First-principles data

TiVC (P3m1) / r²SCAN / interband ε2 at 3 eV 20 / interband ε2 at 5 eV 8.7
NiIn3 (Pnma) / r²SCAN / interband ε2 at 0.5 eV 75 / interband ε2 at 0.75 eV 63 / interband ε2 at 1 eV 56 / interband ε2 at 1.25 eV 52 / interband ε2 at 1.5 eV 42 / interband ε2 at 2 eV 27
PdZr6Cl15 (Im-3m) / r2SCAN+rVV10 / interband ε2 at 0.5 eV 1.4 / interband ε2 at 0.75 eV 0.76 / interband ε2 at 1 eV 0.17 / interband ε2 at 1.25 eV 3.2 / interband ε2 at 1.5 eV 5.3 / interband ε2 at 2 eV 2.2
V5Ru6Pt (Immm) / r²SCAN / interband ε2 at 0.5 eV 87 / interband ε2 at 0.75 eV 60 / interband ε2 at 1 eV 54 / interband ε2 at 1.25 eV 49 / interband ε2 at 1.5 eV 50 / interband ε2 at 2 eV 48
CrNiRuRh (Pmmm) / r²SCAN / interband ε2 at 0.5 eV 84 / interband ε2 at 0.75 eV 58 / interband ε2 at 1 eV 53 / interband ε2 at 1.25 eV 48 / interband ε2 at 1.5 eV 46 / interband ε2 at 2 eV 47
ZrRhGa (P63/mmc) / r²SCAN / interband ε2 at 0.5 eV 75 / interband ε2 at 0.75 eV 61 / interband ε2 at 1 eV 33 / interband ε2 at 1.25 eV 24 / interband ε2 at 1.5 eV 20 / interband ε2 at 2 eV 16
Ba2Pt (Fm-3m) / r²SCAN / interband ε2 at 0.5 eV 5.8 / interband ε2 at 0.75 eV 30 / interband ε2 at 1 eV 40 / interband ε2 at 1.25 eV 24 / interband ε2 at 1.5 eV 8.8 / interband ε2 at 2 eV 3.2
Lu2Mo2C3 (C2/m) / r²SCAN / interband ε2 at 3 eV 14 / interband ε2 at 5 eV 8.4
Ni2Au2In (P4/mbm) / r²SCAN / interband ε2 at 0.5 eV 58 / interband ε2 at 0.75 eV 47 / interband ε2 at 1 eV 30 / interband ε2 at 1.25 eV 29 / interband ε2 at 1.5 eV 31 / interband ε2 at 2 eV 20
LaPd7P2 (I4/mmm) / r²SCAN / interband ε2 at 0.5 eV 37 / interband ε2 at 0.75 eV 29 / interband ε2 at 1 eV 23 / interband ε2 at 1.25 eV 14 / interband ε2 at 1.5 eV 14 / interband ε2 at 2 eV 17
Ti3CSbN (P-3m1) / r²SCAN / interband ε2 at 3 eV 11 / interband ε2 at 5 eV 9.5
Zr3RuRh2Ga3 (P-62m) / r²SCAN / interband ε2 at 0.5 eV 86 / interband ε2 at 0.75 eV 51 / interband ε2 at 1 eV 32 / interband ε2 at 1.25 eV 16 / interband ε2 at 1.5 eV 13 / interband ε2 at 2 eV 16
ScRu3Sn2 (P-3m1) / r²SCAN / interband ε2 at 0.5 eV 41 / interband ε2 at 0.75 eV 22 / interband ε2 at 1 eV 16 / interband ε2 at 1.25 eV 15 / interband ε2 at 1.5 eV 16 / interband ε2 at 2 eV 18
MgV2Ru3 (P4/mmm) / r²SCAN / interband ε2 at 0.5 eV 25 / interband ε2 at 0.75 eV 38 / interband ε2 at 1 eV 44 / interband ε2 at 1.25 eV 39 / interband ε2 at 1.5 eV 37 / interband ε2 at 2 eV 52
La2YPt2AgIn3 (Amm2) / r²SCAN / interband ε2 at 3 eV 13 / interband ε2 at 5 eV 6.5
Y4Rh2Pd (R-3m) / r²SCAN / interband ε2 at 3 eV 8.9 / interband ε2 at 5 eV 9.5
YRh4Bi (F-43m) / r²SCAN / interband ε2 at 0.5 eV 143 / interband ε2 at 0.75 eV 100 / interband ε2 at 1 eV 48 / interband ε2 at 1.25 eV 51 / interband ε2 at 1.5 eV 50 / interband ε2 at 2 eV 24
Au8Sn3 (C2/m) / r²SCAN / interband ε2 at 0.5 eV 106 / interband ε2 at 0.75 eV 74 / interband ε2 at 1 eV 50 / interband ε2 at 1.25 eV 38 / interband ε2 at 1.5 eV 30 / interband ε2 at 2 eV 19
NiIr2Sn4 (R-3m) / r²SCAN / interband ε2 at 0.5 eV 52 / interband ε2 at 0.75 eV 48 / interband ε2 at 1 eV 36 / interband ε2 at 1.25 eV 23 / interband ε2 at 1.5 eV 17 / interband ε2 at 2 eV 16
Y2Cu15Al2 (R-3m) / r²SCAN / interband ε2 at 0.5 eV 164 / interband ε2 at 0.75 eV 76 / interband ε2 at 1 eV 36 / interband ε2 at 1.25 eV 21 / interband ε2 at 1.5 eV 14 / interband ε2 at 2 eV 11
Mg3Rh2Cu (Cmmm) / r²SCAN / interband ε2 at 3 eV 9.1 / interband ε2 at 5 eV 4.9
NbVGa2 (P4/mmm) / r²SCAN / interband ε2 at 3 eV 13 / interband ε2 at 5 eV 11
Ho2Ru3Ge5 (Ibam) / r²SCAN / interband ε2 at 0.5 eV 26 / interband ε2 at 0.75 eV 32 / interband ε2 at 1 eV 26 / interband ε2 at 1.25 eV 18 / interband ε2 at 1.5 eV 19 / interband ε2 at 2 eV 15
MgNi2Bi4 (Cmcm) / r2SCAN+rVV10 / interband ε2 at 3 eV 15 / interband ε2 at 5 eV 8.3
Y2Pt3ZnGe4 (P-4m2) / r²SCAN / interband ε2 at 3 eV 13 / interband ε2 at 5 eV 8.4
Hf2CuSb3 (P-4m2) / r²SCAN / interband ε2 at 0.5 eV 31 / interband ε2 at 0.75 eV 28 / interband ε2 at 1 eV 29 / interband ε2 at 1.25 eV 20 / interband ε2 at 1.5 eV 19 / interband ε2 at 2 eV 16
D019 Ti3In (P6_3/mmc) / r²SCAN / interband ε2 at 3 eV 15 / interband ε2 at 5 eV 7.0
Ba2Pt4GaSb3 (P-4m2) / r²SCAN / interband ε2 at 3 eV 7.5 / interband ε2 at 5 eV 7.1
La7BiSb2N2 (I4/mmm) / r2SCAN+rVV10 / interband ε2 at 0.5 eV 48 / interband ε2 at 0.75 eV 34 / interband ε2 at 1 eV 21 / interband ε2 at 1.25 eV 13 / interband ε2 at 1.5 eV 6.4 / interband ε2 at 2 eV 4.6
Y3Ag2Al3 (Cmcm) / r²SCAN / interband ε2 at 0.5 eV 74 / interband ε2 at 0.75 eV 57 / interband ε2 at 1 eV 42 / interband ε2 at 1.25 eV 25 / interband ε2 at 1.5 eV 19 / interband ε2 at 2 eV 13
CaNiIn (Pnma) / r²SCAN / interband ε2 at 0.5 eV 72 / interband ε2 at 0.75 eV 38 / interband ε2 at 1 eV 32 / interband ε2 at 1.25 eV 24 / interband ε2 at 1.5 eV 23 / interband ε2 at 2 eV 14
SrZn2Ge2 (C2/m) / r²SCAN / interband ε2 at 0.5 eV 14 / interband ε2 at 0.75 eV 25 / interband ε2 at 1 eV 33 / interband ε2 at 1.25 eV 24 / interband ε2 at 1.5 eV 28 / interband ε2 at 2 eV 27